a free-standing (001) film of 6 cation layers cut from anatase (I41/amd) TiO2, 2×2 cell, with 3 × (O replaced by NH) on each face per 57 Å² cell by LDA on r2SCAN+rVV10 geometries (remark: not checked against measurements; these methods wrongly put other TiO2 phases below rutile) -> energy relative to the bulk rutile (P42/mnm) phase and free NH3 and H2O at 0 K 536.9 meV per cation, bulk energy difference ΔE (parent crystal minus P42/mnm rutile) -35.8 meV per cation